Simulation summary

formula	method	E_em(Mn²⁺) from r²SCAN+U [eV]
double perovskite PtZnLa2O6	r2SCAN+U, scaled to measurement	1.68